DFT results

1. bis(1-dimethylamino-2-methyl-2-propoxo)tin adsorbed on α-cristobalite SiO2(101) with 4.9 single silanols per nm², intact molecule, surface coverage 0.61 nm^-2: r²SCAN+rVV10 (remark: partly dissociated, with a bond stretched by over 18%) shortest hydrogen bond (O-H···O, from the surface's H to the acceptor) 1.50 Å, largest change in Sn-N bond length on adsorption 1.969 Å, largest change in Sn-O bond length on adsorption 0.024 Å, largest change in C-O bond length on adsorption 0.021 Å